Calculated properties

formula & symmetry & functional & total (electronic + ionic) dielectric constant \\
\hline
AlSe & Pnnm, No. 58 & DFT-PBEsol & 9.8 \\